lone copper adatom at an A step on Cu(111) whose edge has antimony in every second site; transition-state theory on r2SCAN+rVV10 (remark: this method missed its lab check on barriers; the adatom is metastable, as it's lower once it enters or rearranges the surface; the added element's arrangement is assumed; only a scale, as the barrier is under 3 kT); per-path rate constant for adatom hopping on the terrace at 250 °C: 2.2e+11 s⁻¹; per-path rate constant for adatom hopping on the terrace at 400 °C: 3.5e+11 s⁻¹